{"compound": "InAgSe2", "space_group": "R3m, #160", "method": "r²SCAN+rVV10", "density [g/cm³]": 6.42, "energy above competing phases [meV/atom]": 63, "cohesive energy [eV/atom]": 3.24, "experiment": "InAgSe2 (I-42d): cohesive energy = 3.122 eV per atom (mass spectrometry); InAgSe2 (chalcopyrite, I-42d): density = 5.81 g/cm³ (X-ray)"}
{"compound": "SnPt2S6", "space_group": "P-3m1, #164", "method": "r²SCAN+rVV10", "volume [Å³ per atom]": 20}
{"compound": "RhTe2", "space_group": "P-3m1", "method": "DFT (LDA)", "density [g/cm³]": 8.67, "energy above competing phases [meV/atom]": 36, "states at Fermi level [per eV per atom]": 0.52, "experiment": "density = 8.26 g/cm³ (X-ray density)"}
{"compound": "Zr3PbCa2O9", "space_group": "Pnma, #62", "system": "temperature: 300", "method": "DFT (r2SCAN)", "lattice thermal conductivity along c at 300 K by the Boltzmann equation in r2SCAN [W/(m K)]": 1.96}
{"compound": "LaCsTe2", "space_group": "R-3m, #166", "method": "r²SCAN+rVV10", "formation energy [eV per atom]": -1.8}
{"compound": "RuSb2O6", "space_group": "P42/mnm", "system": "double counting: following, bands: r2scan, kelvin: 600, wavelength: 633", "method": "r²SCAN+DMFT at 600 K with no U on the anions", "paramagnet's gap in DMFT's optics [eV]": 0.0, "reflectance at 633 nm by DMFT [%]": 21, "absorption coefficient at 633 nm by DMFT [per μm]": 12.1, "weight of the conductivity under 0.5 eV by DMFT, as a share of the bands' [%]": 57, "solar absorptance of a metal's flat surface by DMFT [%]": 81, "daylight transmittance of a 10 nm film by DMFT [%]": 68}
{"compound": "HfAs2S2", "space_group": "R-3m", "method": "r²SCAN+rVV10", "volume [Å³ per atom]": 24}
{"compound": "Ti3La4O12", "space_group": "R-3, #148", "method": "DFT (PBEsol)", "formation energy [eV per atom]": -3.4}
{"compound": "Sc3MgCO3", "space_group": "Pm-3m, #221", "method": "DFT (r2SCAN)", "contrast of the reflectance between polarisations at 555 nm [points]": 0}
{"compound": "Be2SnSiP4", "space_group": "I-4", "method": "DFT (r2SCAN)", "lattice thermal conductivity along a at 300 K by the Boltzmann equation in r2SCAN [W/(m K)]": 46.24, "lattice thermal conductivity along b at 300 K by the Boltzmann equation in r2SCAN [W/(m K)]": 46.24, "lattice thermal conductivity along c at 300 K by the Boltzmann equation in r2SCAN [W/(m K)]": 36.93, "free path beyond which half of the heat is carried at 300 K by the Boltzmann equation in r2SCAN [nm]": 511.3, "mean lattice thermal conductivity with one isotope of each element at 300 K by the Boltzmann equation in r2SCAN [W/(m K)]": 47.48, "share of the heat-carrying phonons' scattering that is by four-phonon collisions at 300 K by the Boltzmann equation in r2SCAN [%]": 4.7}
{"compound": "LaB2N3", "space_group": "P2_1, #4", "system": "(001) slab", "method": "DFT (r2SCAN)", "surface energy [J/m²]": 1.2}
{"compound": "La4NdRu4As2P2O6", "space_group": "I4mm", "method": "DFT (r2SCAN)", "volume [Å³ per atom]": 18}
{"compound": "NiTiMg2K4As4", "space_group": "I222, #23", "method": "DFT (r2SCAN)", "density [g/cm³]": 3.40, "energy above competing phases [meV/atom]": 76, "cohesive energy [eV/atom]": 3.01}
{"compound": "AgMn4O8", "space_group": "P2/m", "method": "DFT (r2SCAN)", "calculated band gap [eV]": 0.2}
{"compound": "Y2ZrS5", "space_group": "Pnma", "method": "r²SCAN+rVV10", "density [g/cm³]": 4.41, "energy above competing phases [meV/atom]": -28, "cohesive energy [eV/atom]": 5.97}
{"compound": "Be3Li3As2P", "space_group": "P4/nmm, #129", "method": "DFT (r2SCAN)", "shear modulus [GPa]": 40, "Young's modulus [GPa]": 98}